DFT results

Crystal & Space group & Case & Functional & Remark & Result \\
\hline
HfZr & R-3m & - & PBEsol & - & length of lattice vector a 3.140 Å; c-axis lattice parameter 15.37 Å; theoretical density 10.24 g cm⁻³; average distance from each atom to its closest neighbor 3.138 Å; shortest interatomic distance 3.138 Å \\
HfCaAs$_2$ & R-3m & neutral Ca vacancy (VCa), -0.5% biaxial strain in the (0001) plane (cubic {111}), 28-atom supercell, referenced to the pure elements & MACE-MPA-0 (machine-learned potential) & - & formation enthalpy 3.48 eV \\
Al$_2$AsSb & P3m1 & - & rev-vdW-DF2 & doubtful: it includes the strain energy of another functional's geometry & formation energy per atom -0.32 eV per atom \\
NbWMo$_{2}$Te$_{8}$ & #187 & - & rVV10 & - & theoretical density 7.644 g cm⁻³; average distance from each atom to its closest neighbor 2.785 Å; length of lattice vector a 3.631 Å; c-axis lattice parameter 28.34 Å; mean W–neighbor distance (6 nearest neighbors) 2.774 Å; mean Nb–neighbor distance (6 nearest neighbors) 2.823 Å \\